{"compound": "Y3SiSe2", "space_group": "Immm, no. 71", "method": "DFT (r2SCAN)", "Drude plasma frequency [eV]": 3.91, "Fermi-surface rms average of vF [×10⁵ m/s]": 7.20, "interconnect figure of merit ρλ [×10⁻¹⁶ Ω m²]": 23.7, "ωp,min [eV]": 3.58, "ωp,max [eV]": 4.33, "ρ × λ (best axis) [×10⁻¹⁶ Ω m²]": 20.6}